First-principles data

Q: What does HSE06 give for oxygen interstitial (O_i) in a-In-Ga-Zn-O with In:Ga:Zn = 1:3:6 (at a site where it rests at charge 0 as a peroxide ion, with O bonded to Ga at 1.92 Å, Zn at 2.02 Å, and O bonded to Zn at 2.05 Å, Zn at 2.06 Å, In at 2.65 Å, Fermi level at the conduction band minimum, against ½O2) (remark: a learned potential made the glass; not checked against measurements, and a related check on crystals missed; one site in one model; a lower form exists)?
A: The formation energy (charge -2) is -1.14 eV.

Task: estimate the RPBE//rev-vdW-DF2 result for SiH3SiHSiH3 adsorbed on Si-terminated PtSi(011) (axes b < a < c) precovered with 3.8 CH2CHCH2 per nm² (1.58 nm² cell) (remark: the same calculation in rev-vdW-DF2 missed its lab check on clean surfaces).
Answer: formation energy (against SiH4(g) and H2(g)) 0.79 eV and change in adsorption energy from the clean surface (positive if weaker) 1.15 eV

Task: estimate the optB88-vdW//rev-vdW-DF2 result for adsorbed SiH2CH3 on the mixed Ni/Si-terminated (111) surface of NiSi with an ethylcyclopentadienyl (EtCp) precoverage of 1.9 per nm² (surface cell area 1.54 nm²) (remark: the same calculation in rev-vdW-DF2 missed its lab check on clean surfaces).
Answer: formation energy (against CH4(g), SiH4(g) and H2(g)) -0.79 eV

Q: What does HISS give for interstitial N near the interface of amorphous Al2O3 on amorphous InGaZn4O7 (1.7 Å into the amorphous InGaZn4O7 from interface 1, bonded to 1 Al + 2 O at charge +3, bonded to 1 O + 3 Zn at charge -1, Fermi level at the VBM of amorphous InGaZn4O7, against N2 molecules) (remark: one site in one model; its depth differs with its charge; not checked against measurements)?
A: The formation energy (charge +1) is 1.30 eV.

Task: estimate the r²SCAN+rVV10//rev-vdW-DF2 result for CoH(PF3)2 adsorbed on the Co/Si-terminated CoSi2(110) surface (remark: the same calculation in rev-vdW-DF2 missed its lab check).
Answer: formation energy (against Co(s), HF(g), PH3(g) and H2(g)) -5.97 eV

Task: estimate the HSE06 result for hydrogen interstitial near the heterointerface of an amorphous La2O3 film on amorphous SiO2 (1.6 Å inside amorphous La2O3 from interface 1, 1×La + 1×O bonding in charge state +1, 3×La in charge state -1, Fermi level at VBM(a-La2O3), μ referenced to gas-phase H2) (remark: one site in one model; not converged with the cell's size; its depth differs with its charge; not checked against measurements).
Answer: formation energy (charge -1) 3.66 eV

Task: estimate the rev-vdW-DF2 result for RuH2(PF3)2 adsorbed on the Al/Ru-terminated RuAl(110) surface (remark: this method missed its lab check; a bond is so stretched that an adsorbate may be little more than its pieces; a ligand is bound by another atom than usual).
Answer: formation energy (against Ru(s), HF(g), PH3(g) and H2(g)) -5.54 eV

Task: estimate the HSE06 result for an O vacancy near the interface of amorphous Al2O3 on ZnO(11-20) (4.2 Å into the amorphous Al2O3 from interface 1, at a site bonded to 3 Al, Fermi level at the VBM of ZnO, against O2 molecules) (remark: one site in one model; not checked against measurements).
Answer: formation energy (charge +1) 2.98 eV and formation energy (charge 0) 6.49 eV

Task: estimate the rev-vdW-DF2 result for Ni(CH3CH(CH2)CH3)(tmeda)Cl adsorbed on Al-terminated NiAl(100) (tmeda: tetramethylethylenediamine) (remark: this method missed its lab check; some starts fell apart, so it may be short-lived).
Answer: formation energy (against Ni(s), CH4(g), NH3(g), HCl(g) and H2(g)) 6.33 eV

Task: estimate the rev-vdW-DF2 result for CH2OH adsorbed on Ir(211) precovered with 1.8 CH2CHCH2 per nm² (1.09 nm² cell) (remark: this method missed its lab check on clean surfaces).
Answer: formation energy (against CH4(g), H2O(g) and H2(g)) 0.40 eV

Task: estimate the HSE06 result for a Si vacancy near the interface of HfO2/SiO2 on Si(001) (4.4 Å into the Si from interface 1, the upper (001) face of Si against SiO2, at a site bonded to 4 Si, Fermi level at the VBM of Si, against Si) (remark: one site in one model; the defect moves or rebonds away from this site; not checked against measurements).
Answer: formation energy (charge -2) 5.67 eV

Q: What does HSE06 (relaxed in HSE06) give for the fluorine-on-oxygen substitutional defect in amorphous indium-gallium-zinc oxide (In:Ga:Zn molar ratio of 1:3:2) (O site with bonds to Ga (1.84, 1.85 Å) and Zn (1.99 Å) before defect formation, εF at the CBM, μ = ½E(F2) and ½E(O2)) (remark: a learned potential made the glass; not checked against measurements; one site in one model; it settled at another place or with other bonds)?
A: The formation energy (charge +1) is -0.35 eV.

Task: estimate the optB88-vdW//rev-vdW-DF2 result for OOH adsorbed on Cl-precovered Ru(0001) with 5.9 Cl atoms per nm² (surface cell area 1.02 nm²) (remark: the same calculation in rev-vdW-DF2 missed its lab check on clean surfaces; an adsorbed state may be short-lived).
Answer: formation energy (against H2O(g) and H2(g)) 2.99 eV

Q: What does r2SCAN give for chlorine interstitial (Cl_i) in a-In-Ga-Zn-O with In:Ga:Zn = 1:4:1 (site where it relaxes to chloride at q = -1, with Cl–Zn bonds of 2.24 and 2.50 Å, Fermi level at the CBM, referenced to ½Cl2) (remark: a learned potential made the glass; not checked against measurements; one site in one model)?
A: The formation energy (charge -1) is -1.78 eV.

Task: estimate the HSE06 result for a germanium vacancy (V_Ge) near the interface of SiO2 with (001)-oriented Si0.5Ge0.5 biaxially strained to match silicon (9.0 Å into the Si0.5Ge0.5 from interface 2, site bonded to 2 Ge + 2 Si, EF at the Si0.5Ge0.5 VBM, vs. Ge) (remark: one site in one model; not checked against measurements).
Answer: formation energy (charge +1) 3.66 eV and formation energy (charge -4) 6.31 eV

Task: estimate the r²SCAN+rVV10//rev-vdW-DF2 result for Hf(NH2)Cp adsorbed on Hf/N-terminated HfN(100) (remark: the same calculation in rev-vdW-DF2 missed its lab check).
Answer: formation energy (against Hf(s), CH4(g), NH3(g) and H2(g)) 3.16 eV